Computed values

With rev-vdW-DF2, we obtain for CH3CH on Hf/N-terminated HfN(100) a nearest-neighbour C_ads–Hf_surf distance of 2.33 Å, a d_C–H of the adsorbed species of 1.11 Å and a d(C–C) in the adsorbate of 1.53 Å.